{"compound": "monoclinic Bi3SbGa2Te9", "space_group": "Cm", "method": "r2SCAN+rVV10", "atomic volume [Å3/atom]": 33}
{"compound": "rhombohedral Ta3C2", "space_group": "R-3m", "system": "(11-20) facet, 9.4 Å thick film", "method": "DFT-PBEsol", "work function φ [eV]": 3.7}
{"compound": "MoIr", "system": "(110)-oriented film, thickness ≈ 10 Å, indexed as {100} in the underlying cubic cell, Rh substituted for the outermost Ir", "method": "DFT-HSE06", "density of states N(E) averaged over approximately E_F ± 0.2 eV [states/eV per atom]": 0.653}
{"compound": "rhombohedral MgB", "space_group": "R-3m", "system": "(11-20) facet, 9.4 Å thick film", "method": "DFT-PBEsol", "calculated bandgap [eV]": 0.0}
{"compound": "Fe4CoIr7", "space_group": "Cmmm", "method": "PBEsol+DMFT", "remark": "not the ground state", "largest paramagnetic-state d-shell local moment at long times [μB]": 1.768, "max. d-shell μ_inst [μB]": 2.400, "quasiparticle mass enhancement 1/Z": 2.648}
{"compound": "Zr4TiC5", "space_group": "R-3m", "system": "neutral Ti-on-Zr antisite (site 1 of 2), 30-atom cell", "method": "DFT (LDA)", "density of states N(E) averaged over approximately E_F ± 0.4 eV [states/eV per atom]": 0.176}
{"compound": "monoclinic SiGe", "space_group": "Cm", "system": "manganese-for-silicon substitution (Mn(Si)) (next to 3 Ge and 1 Si), substitution level 1/18", "method": "DFT-r2SCAN", "a [Å]": 13.02, "lattice constant b [Å]": 3.936, "c lattice constant [Å]": 5.556, "average of the 4 shortest interatomic distances from the doping site [Å]": 2.441, "ΔV/V (per-atom volumes) [%]": 0.577}
{"compound": "tetragonal BaIr2B2", "space_group": "I4/mmm", "system": "(1 0 1) facet, 7.4 Å thick film", "method": "DFT-r2SCAN", "⟨d_NN⟩ [Å]": 2.228, "film thickness measured between the outermost atomic centers [Å]": 5.954, "shortest nearest-neighbor distance [Å]": 2.018}